{"compound": "ordered PbS0.25Se0.5Te0.25", "space_group": "R3m, rhombohedral", "method": "HSE06", "calculated bandgap [eV]": 0.90}
{"compound": "SrAl2", "space_group": "P4/nmm", "method": "OFR2", "calculated bandgap [eV]": 0.00}
{"compound": "Zr6PtBiSb", "space_group": "P-6, hexagonal", "method": "HSE06", "calculated bandgap [eV]": 0.00}
{"compound": "Zn6S3Se2Te", "space_group": "P31m, trigonal", "method": "HSE06", "calculated bandgap [eV]": 2.25}
{"compound": "AuPd2Sn", "space_group": "P3m1, trigonal", "method": "HSE06", "calculated bandgap [eV]": 0.00}
{"compound": "HfOsCoGa", "space_group": "F-43m", "method": "revTPSS", "calculated bandgap [eV]": 0.00}
{"compound": "Al2PBi", "space_group": "I-42d, tetragonal", "system": "uniaxially strained by +1.5% along [001]", "method": "HSE06", "calculated bandgap [eV]": 1.56}
{"compound": "tetragonal lead(II) oxide", "method": "GW (G0W0 from r2SCAN)", "calculated bandgap [eV]": 1.97, "expt.": "band gap 1.96 eV (α, direct)"}
{"compound": "copper(I) tetracyanoborate", "space_group": "P-43m, cubic", "system": "uniaxially strained by -3% along [001]", "method": "evGW0@PBEsol", "calculated bandgap [eV]": 5.73}
{"compound": "Cu2Se", "space_group": "C2/m", "system": "on the lattice of Cu2Te", "method": "rev-vdW-DF2", "calculated bandgap [eV]": 0.00, "expt.": "unstrained Cu2Se (phase not stated): band gap 1.2 eV (possibly direct)"}
{"compound": "Pb3Sn3Se2Te4", "space_group": "C2/m, monoclinic", "method": "mBEEF", "calculated bandgap [eV]": 0.33}
{"compound": "ordered BaSe0.25Te0.75", "space_group": "Pmmm, orthorhombic", "system": "ε_biax = -2.4% in the (001) plane, all other strains zero", "method": "r2SCANh", "calculated bandgap [eV]": 2.36}
{"compound": "NbAu3", "space_group": "P63/mmc, hexagonal", "system": "lattice fixed to that of NbPd3", "method": "r2SCAN", "calculated bandgap [eV]": 0.00}
{"compound": "ordered InSe0.75S0.25", "space_group": "R3m, rhombohedral", "system": "under uniaxial strain of +1% in the [11-20] direction, other dimensions fixed", "method": "RS-DDH", "calculated bandgap [eV]": 1.22}
{"compound": "magnesium metastannate", "space_group": "Cmcm, orthorhombic", "method": "HSE06", "calculated bandgap [eV]": 3.85, "expt.": "MgSnO3 (phase not stated): optical gap 3.38 eV (film, direct allowed, spray-deposited from 1:1 Mg:Sn solution, annealed at 500 C, Tauc plot)"}
{"compound": "Sc3C2", "space_group": "P-3m1, trigonal", "system": "at 5 GPa", "method": "MS1", "calculated bandgap [eV]": 0.00}